Calculated properties

Co-Pt compound Co2Pt in Pnma, no. 62; r²SCAN; field gradient Vzz (Pt): 4.75 ×10²¹ V/m²; field gradient's asymmetry (Pt): 0.38